## 2×1-reconstructed Si(001) with unrebonded SB steps, otherwise H-terminated, reaction SiH3CH3(g) → SiH2CH3* + H* (dissociative adsorption) at two neighbouring atoms of a step's edge (bare Si and bare Si), 4.73 nm² supercell
r2SCAN+rVV10 results
remark: not checked against measurements
adsorption energy of the reactant before it reacts (negative values mean binding): -0.27 eV
energy of reaction, from isolated reactants to product: -2.37 eV

## low-cristobalite SiO2(101) carrying 4.9 single silanol (≡Si–OH) sites per nm², etch step (*O)HfF3 + HCl(g) → *OH + HfClF3(g) (HCl breaking the last Hf-O back bond; once the site has reacted with 2 HF; Hf in place of the reacting Si atom; the site also has a dative bond to *OH), cell area 1.63 nm²
HSE06-D3(BJ)//r2SCAN+rVV10 with a ωB97M-V cluster correction results
remark: not checked against measurements; the reference surface relaxed to a lower form
ΔE_ads prior to reaction (< 0 when bound): -0.30 eV
E_rxn (non-interacting products minus non-interacting reactants): 1.32 eV